formula & symmetry & functional & Voigt–Reuss–Hill shear modulus [GPa] & isotropic Young's modulus in the Voigt–Reuss–Hill (VRH) scheme [GPa] & elastic stiffness coefficient c11 [GPa] & elastic stiffness coefficient c12 [GPa] & elastic stiffness coefficient c44 [GPa] & observed \\
\hline
L12 Ni3Mn & Pm-3m & PET-OMat-S (machine-learned potential) & 90.45 & 232.0 & 246.6 & 143.7 & 131.9 & - \\
ZnSe & - & r2SCAN+D4 & 27.70 & 73.03 & 90.76 & 55.16 & 37.26 & shear modulus = 29.1 GPa, Young's modulus = 67 GPa (polycrystal, standard CVD), C11 = 81 GPa (cubic ZnS structure), C12 = 50.6 GPa (zinc blende), C44 = 44.1 GPa (298 K) \\